Simulation summary

Hf4ZrTiN4 in Pm; DFT-LDA (remark: doubtful: it includes the strain energy of another functional's geometry); enthalpy of mixing ΔH_mix from the P2/m end members Hf2ZrN2 and Hf2TiN2: 14.65 meV per atom